At the r2SCAN meta-GGA level, RuGe [Pm-3m] shows a density of 10.59 g/cm³, a mean distance to the nearest neighbour of 2.606 Å, a lattice constant a of 3.009 Å and a mean distance from the Ge site to its 8 nearest neighbours of 2.606 Å.
According to DFT-LDA, Cs2Na2SeIBr [I4mm] (remark: doubtful: it relaxed to a cell whose proportions differ from the given one's by over 8%) has a volume of 38.9 Å³ per atom.
According to SevenNet-l3i5 (machine-learned potential), Ca3SeC3 [P-6m2] (-2.25% uniaxial strain along [0001]) has a volume of 19.0 Å³ per atom.
According to HSE06 hybrid DFT, NbOsRh2 [C2/m] has a volume of 14.4 Å³ per atom.